Fe4Co5Pt (Cmmm) by DFT-LDA (remark: doubtful) => magnetic moment 0.7 μB per atom
Y2Zr3Al3 (Amm2), -1% biaxial strain in the (010) plane by GGA-PBE => longest Al–neighbour distance in the first coordination sphere 3.347 Å, out-of-plane strain normal to (010) 1.326 %